[rev-vdW-DF2] ordered TiSe₁.₅Te₀.₂₅S₀.₂₅ (P1) (remark: doubtful: it includes the strain energy of another functional's geometry): E_form = -1.15 eV/atom
[DFT-LDA] TiSHI (R3m) (remark: doubtful: it includes the strain energy of another functional's geometry): E_form = -1.06 eV/atom